Computed values

* Hg2Mn2S3Te in No. 6, in the unit cell of Pb2Mn2S3Te: HSEsol calculated minimum direct band gap 0.754 eV, maximum atom-resolved spin moment 4.431 μ_B
* CaTiCu2Ge in No. 119: HISS (remark: without LO-TO splitting) highest-frequency Γ mode without LO–TO splitting 252 cm-1
* BaTeWO6 in No. 143: DFT (LDA) mean clamped-ion dielectric constant 4.327, n∞ (orientational average) 2.080, refractive index difference ne − no -0.434
* PbB2SiO6 in No. 148: AK13 calculated Eg 5.82 eV
* NaAgCdGeO4 in I-4: SevenNet-l3i5 (machine-learned potential) (remark: without LO-TO splitting) highest-frequency Γ mode without LO–TO splitting 667 cm-1
* Ba2LaFeO6 in Fm-3m: LAK (remark: not the ground state) magnetic moment 0.30 μB per atom
* Rb2TiF4Cl2 in C2/m: optB86b-vdW (remark: doubtful: it relaxed to a cell whose proportions differ from the given one's by over 8%) volume 20.5 Å³/atom
* ScHfO in No. 129: optB86b-vdW volume 14.7 Å³/atom